Computed values

Formula & Space group & System & Method & Remark & Result \\
\hline
mercury cadmium oxide (HgCd3O4) & Pmmm & +3% uniaxial deformation along [010], cell otherwise fixed & r2SCAN meta-GGA & - & average distance from each atom to its closest neighbor 2.364 Å; minimum first-shell distance around Hg 2.431 Å; maximum first-shell Hg–neighbour separation r_max 2.432 Å \\
CaSi2 & P4332 & on the lattice of BaSi2 & r2SCAN meta-GGA & - & average distance from each atom to its closest neighbor 2.762 Å; average Ca-site bond length (8 nearest neighbors) 3.381 Å \\
cadmium selenide (CdSe) & P3221 & using the HgSe cell parameters & r2SCAN+D3(BJ) & - & average distance from each atom to its closest neighbor 2.697 Å; average Cd-site bond length (2 nearest neighbors) 2.697 Å \\
CaIn2S3O & Cm & using the CaBi2S3O cell parameters & GGA-PBEsol & - & average distance from each atom to its closest neighbor 2.459 Å; average In-site bond length (6 nearest neighbors) 2.636 Å \\
cadmium zinc lead arsenide (CdZnPb2As4) & I-4 & using the MgZnPb2As4 cell parameters & r2SCAN meta-GGA & - & average distance from each atom to its closest neighbor 2.548 Å; average Cd-site bond length (4 nearest neighbors) 2.633 Å \\
iron gallium sulfide (Fe2Ga2S5) & P-3m1 & +2.4% uniaxial deformation along [11-20], cell otherwise fixed & r2SCAN+rVV10 & not the ground state & average distance from each atom to its closest neighbor 2.325 Å; minimum first-shell distance around Ga 2.203 Å; maximum first-shell Ga–neighbour separation r_max 2.348 Å \\
niobium zirconium titanium nitride (NbZrTi2N4) & Pmm2 & using the HfZrTi2N4 cell parameters & r2SCAN meta-GGA & - & average distance from each atom to its closest neighbor 2.179 Å; average Nb-site bond length (6 nearest neighbors) 2.216 Å \\
scandium gallium nitride (ScGaN2) & R-3m & using the ScInN2 cell parameters & GGA-PBEsol & - & average distance from each atom to its closest neighbor 2.272 Å; average Ga-site bond length (6 nearest neighbors) 2.260 Å \\
MgZn4S3Se2 & R3m & using the CdZn4S3Se2 cell parameters & r2SCAN meta-GGA & - & average distance from each atom to its closest neighbor 2.399 Å; average Mg-site bond length (4 nearest neighbors) 2.497 Å \\
chloromagnesite (MgCl2) & - & under +1.8% shear between [1-100] and [11-20] & HSE06+D3 & - & average distance from each atom to its closest neighbor 2.486 Å; minimum first-shell distance around Mg 2.486 Å; maximum first-shell Mg–neighbour separation r_max 2.510 Å \\
intermetallic Zr3W & Immm & using the Ta3W cell parameters & r2SCAN meta-GGA & - & average distance from each atom to its closest neighbor 2.737 Å; average Zr-site bond length (14 nearest neighbors) 3.023 Å \\
VSe4 & P4/mcc & on the lattice of NbSe4 & r2SCAN meta-GGA & - & average distance from each atom to its closest neighbor 2.608 Å; average V-site bond length (8 nearest neighbors) 2.608 Å \\
TaGe & P3m1 & - & GGA-PBEsol & doubtful & average distance from each atom to its closest neighbor 2.621 Å; length of lattice vector c 15.05 Å \\
tungsten tantalum silicide (WTaSi2) & P-6m2 & using the WMoSi2 cell parameters & r2SCAN meta-GGA & - & average distance from each atom to its closest neighbor 2.489 Å; average Ta-site bond length (6 nearest neighbors) 2.559 Å \\
scandium gold oxide (ScAuO2) & P63/mmc & +1% biaxial strain in (0001), no Poisson relaxation & GGA-PBEsol & - & average distance from each atom to its closest neighbor 2.061 Å; minimum first-shell distance around Au 2.042 Å; maximum first-shell Au–neighbour separation r_max 2.042 Å \\
intermetallic Ni7Ag & Fm-3m & using the Pd7Ag cell parameters & r2SCAN meta-GGA & - & average distance from each atom to its closest neighbor 2.779 Å; average Ni-site bond length (12 nearest neighbors) 2.779 Å \\